| formula | symmetry | theory | K_0 [GPa] | experimental value |
|---|---|---|---|---|
| AgTeO3 | P21/m, #11 | r2SCAN+rVV10 | 90 | - |
| CsP5 | Pmc21, #26 | r2SCAN+rVV10 | 25 | - |
| BaCaMoF7 | P21/c, #14 | r2SCAN+U | 50 | - |
| Ti5Sn3 | P63/mcm | r2SCAN+rVV10 | 118 | - |
| diphosphorus trisulfide (P2S3) | P21/c, #14 | r2SCAN+rVV10 | 20 | - |
| Er2OsAl3 | P63/mmc, #194 | DFT-r2SCAN | 118 | - |
| GdCuSb2 | P4/nmm | DFT-r2SCAN | 74 | - |
| scandium disilicate (Sc2Si2O7) | P-1, #2 | DFT-r2SCAN | 175 | - |
| PrPd2Cu2Ag | Imm2 | DFT-r2SCAN | 121 | - |
| La2CdSe4 | Fd-3m, #227 | r2SCAN+rVV10 | 52 | - |
| Nb5Al3 | I4/mcm | DFT-r2SCAN | 164 | - |
| Ag2CdSiTe4 | I-42m, #121 | DFT-r2SCAN | 45 | - |
| Zr3Al3C5 | P63/mmc | DFT-PBEsol | 206 | bulk modulus 202 GPa (ceramic) |
| Pb16CuZr12Ti3O48 | P1 | DFT-r2SCAN | 95 | - |
| PdSn3O8 | R-3m, #166 | r2SCAN+U+rVV10 | 90 | - |
| RbGe3As3 | Pnma, #62 | r2SCAN+rVV10 | 24 | - |